Crystal	Case	Theory	Remark	NQCC C_Q for ¹⁷O [MHz]	Electric-field-gradient (EFG) asymmetry η
amorphous InGaZnO4	O atom (bonded to 4 Zn; 2.85 Å from the defect) at an O vacancy holding one H (charge -1; as H on metal; the missing O was bonded to 1 Ga and 2 Zn; nearest metals Zn at 1.9 Å, Ga at 2.0 Å, Zn at 2.1 Å, Ga at 2.6 Å and Zn at 2.9 Å)	DFT (r2SCAN)	such values missed their lab check; a learned potential made the glass; metals trap two of the electrons, and in HSE06 such forms are almost never as stable as charge +1; includes a lasting rearrangement of the glass	-1.84	0.43